- shorted capacitor of monoclinic (P21/c) Hf0.5Zr0.5O2 (001) between Ni(001) electrodes, 8 cation planes thick, ordered alloy, clamped to the polar phase's lattice, twofold axis a along the polar phase's long axis, fcc Ni strained to fit the film, abrupt single-domain model: LDA on r2SCAN+rVV10 geometries (remark: not checked against measurements) relative energy E_rel (reference: same electrode/film/electrode stack with a polar film) -52 meV per formula unit, interface and electrostatic-field part of the energy difference from the polar capacitor -0.11 J/m²
- monoclinic P21/c Hf0.5Zr0.5O2 (001) sandwiched between O-terminated RuO2(100) electrodes under short-circuit conditions, 8 cation planes thick, ordered alloy, clamped to the polar phase's lattice, twofold axis a along the polar phase's long axis, rutile RuO2 strained to fit the film, abrupt single-domain model: PBEsol on r2SCAN+rVV10 geometries (remark: not checked against measurements; an energy is sensitive to spin; the reference film became distorted at an interface) relative energy E_rel (reference: same electrode/film/electrode stack with a polar film) -2 meV per formula unit, interface and electrostatic-field part of the energy difference from the polar capacitor 0.45 J/m²